crystal; symmetry; system; method; remark; formation energy relative to that of off-center Cl on Cu's site, at the 2a Cu site [eV]
AlCu; C2/m; Cl at a vacancy of Al near Al on Cu's site, replacing one 2a Cu atom, cell with β = 125°; PBEsol; not checked against measurements; -0.25